Calculated properties

amorphous InGaZnO4 of low density (5.24 g/cm³), O atom (bonded to 2 Ga and 1 Zn; 2.78 Å from the defect) at interstitial H (charge -1; as a hydroxyl; nearest metals Zn at 2.5 Å, In at 2.7 Å, Zn at 2.7 Å, Ga at 3.0 Å and Zn at 3.2 Å); HSE06 on r2SCAN geometries (remark: such values missed their lab check; a learned potential made the glass; metals trap two of the electrons, and in HSE06 such forms are almost never as stable as charge +1; includes a lasting rearrangement of the glass); ¹⁷O quadrupole coupling C_Q (eQV_zz/h) 4.52 MHz